Computed values

r²SCAN+rVV10//rev-vdW-DF2 gives CH2OH adsorbed on Mo(110) precovered with 1.1 PhMe per nm² (1.75 nm² cell) (remark: the same calculation in rev-vdW-DF2 missed its lab check on clean surfaces; the clean surface's cell may differ in width) a weakening of adsorption relative to the clean surface (positive if weaker) of 0.25 eV.